Calculations on monoclinic La$_{2}$Y$_{2}$GePTe$_{2}$ [P2/m] with DFT-HSE06 yield a bulk modulus B of 65 GPa.

With rVV10, we obtain for hexagonal boron triiodide (BI$_{3}$) [P6$_{3}$/m] (P = 6 GPa) (remark: without LO-TO splitting) an ω$_{max}$(Γ) of 683 cm⁻¹.

With DFT-r2SCAN, we obtain for ScPdCu3Ni [R3m] a formation energy from the elements of -0.37 eV per atom.

Calculations on RbK3AuICl2 [#6] with SOGGA yield an electron effective mass m* of 0.59 mₑ.

With DFT-PBEsol, we obtain for orthorhombic Cd$_{2}$AlNO$_{2}$ [Cmc2$_{1}$] (remark: without LO-TO splitting) an ω$_{max}$(Γ) of 771 cm⁻¹.

With HSE06+D3(BJ), we obtain for trigonal HfSeTe [P3m1] ((0001)-plane biaxial strain: +3%) a calculated band gap E$_{g}$ of 0.53 eV.

Calculations on ZrPt8 [I4/mmm] with DFT-PBEsol yield a volume per atom of 15.4 A^3/atom.

Calculations on orthorhombic Ba$_{2}$AlInO$_{5}$ [Fmm2] with r2SCAN+D3(BJ) yield a Γ-point frequency of the computational cell's topmost phonon branch of 822.8 cm⁻¹.